| Compound | Symmetry | Theory | Isochoric specific heat at 298 K [J/(g K)] |
|---|---|---|---|
| BeHgSe₂ | Pna2₁ | DFT (r2SCAN) | 0.243 |